Formula  Symmetry  System  Method  Remark  Result
B2 TiCo  -  -  r²SCAN, for its lowest face  -  surface formation energy per unit area 2.30 J/m²; work function 4.17 eV
ScTaRu2  Fm-3m  -  DFT-PBEsol  -  surface energy for the energetically favored orientation and termination 2.25 J/m²; work function Φ for the most stable facet and termination 2.48 eV
La2Zr2O7 (lanthanum zirconate)  Fd-3m  (211)-oriented surface  DFT-r2SCAN  a learned potential puts a cut that couldn't be used 0.42 J/m² lower  semilocal EA 1.04 eV; semilocal ionization energy 5.65 eV
ZnGa2GeN4  I-42m  -  HSE06 with spin-orbit coupling where it matters, over all directions  -  electron band mass 0.21 m_e